First-principles data

crystal  space group  system  theory  result  expt.
SiSn  Fm-3m  -  WC  density of states N(E) averaged over approximately E_F ± 0.2 eV 0.531 states/eV per atom; mean Fermi speed 12.98 10⁵ m/s  -
ZrSiCSn  R3m  on the lattice of PbSiCSn  rev-vdW-DF2  density of states N(E) averaged over approximately E_F ± 0.2 eV 0.816 states/eV per atom; mean Fermi speed 2.576 10⁵ m/s  -
cubic potassium metaaluminate  -  -  HSE06@PBE  calculated lowest direct bandgap 4.512 eV  -
GaBPSb  R3m  -  PET-OMAD-S (machine-learned potential)  formation energy from the elements -0.1 eV per atom  -
Ba2ZrTaO6  P4/mmm  -1% uniaxial strain along [100]  MACE-MPA-0 (machine-learned potential)  E_strained − E_unstrained 1.135 meV per atom; uniaxial stress σ (positive in tension) -2.503 GPa  -
fluorite-type SnO2  Fm-3m  -  DFT (PBE)  volumetric mass density 7.357 g/cm3; nearest-neighbor distance averaged over all atoms 2.227 Å; lattice parameter a 5.143 Å; shortest distance between tin and a neighbouring atom 2.227 Å  SnO2 (cassiterite, P42/mnm): density = 6.992 g/cm³ (X-ray density)
CoPdNi2Si8  Cm  +1.6% biaxial strain in the (010) plane  MACE-MPA-0 (machine-learned potential)  E_strained − E_unstrained 4.358 meV per atom; average in-plane stress (σ_xx + σ_yy)/2 (tensile > 0) 3.076 GPa  -
cobalt monoboride (CoB)  Cmcm  +1.2% uniaxial strain along [100]  DFT (PBEsol)  Fermi-level density of states 0.356 states/eV per atom; mean Fermi speed 3.138 10⁵ m/s  -
BaPbZr2O6  Pmm2  -  SevenNet-l3i5 (machine-learned potential)  average volume per atom 15 Å3/atom  -
Cd2SSe  R-3m  -  PET-OMAD-S (machine-learned potential)  average volume per atom 21 Å3/atom  -
Hf2TiN3  I4/mmm  -  MACE-MPA-0 (machine-learned potential)  formation energy from the elements -1.8 eV per atom  -
NaNiO2  Cmcm  spins ferromagnetic  PBE+U  calculated band gap 0.3 eV  -